Computed values

MgCu2 Laves phase by BEEF-vdW -> formation energy per atom -0.14 eV per atom [lab value: formation enthalpy = -33.9 kJ/mol, or -0.117 eV/atom (MgCu2 type (C15), 298 K)]